First-principles data

MoRhPt (I4mm), neutral Rh-on-Pt antisite, 27-atom cell / r2SCAN / density of states within about 0.4 eV of the Fermi level: 0.741 states/eV per atom
Ta₂WAl (P4/mmm), Zn(Al) defect, site fraction 1/8 / HSE06 / density of states within about 0.4 eV of the Fermi level: 0.418 states/eV per atom